Compound	Space group	System	Method	Result
LaPdP	P63/mmc	(11-20) surface, 6.3 Å film	r²SCAN	valence band maximum below the vacuum level 3.47 eV
rock-salt ZrC	Fm-3m, No. 225	boron-for-carbon substitution (BC), 1 in 16	HSE03	DOS within ~0.4 eV of EF 0.154 states/eV per atom